First-principles data

Crystal; System; Functional; Remark; Lower limit of the base-10 logarithm of the rate of uptake on TiN(100) relative to that on Si3N4 at 250 °C; Lower limit of the base-10 logarithm of the rate of uptake on TiN(100) relative to that on Si3N4 at 350 °C; Upper-bound log10 uptake-rate ratio TiN(100)/Si3N4 at 250 °C; Upper-bound log10 uptake-rate ratio TiN(100)/Si3N4 at 350 °C
clean TiN(100) vs. amorphous Si3N4 (4.3 NH2/nm², 4.3 NH/nm²); "initial uptake of bis(ethylcyclopentadienyl)ruthenium after the inhibitor trimethoxy(propyl)silane (100 Pa; a full layer wherever it stays), precursor pressure of 10 Pa"; transition-state theory on optB88-vdW//r²SCAN+rVV10 (no better than guessing on published processes); "r2SCAN+rVV10 missed its lab check on sticking probabilities; first steps on ideal surfaces, not a film's selectivity; one patch of a glass that a learned potential made; the limits are for a further step that takes 1 s or no time; the slab has a lower form; this approach missed its lab check on selectivity"; 11.6; 9.8; 13.9; 11.8